With LDA, we obtain for Hf2CoNiSi2 (R3m, #160) (+0.5% strain applied along the [0001] axis) a magnetic moment per atom of 0.00 μB/atom.
Calculations on Ca4RuMnO8 (P4/mmm, #123) with PBE+U yield a magnetic moment per atom of 0.32 μB/atom.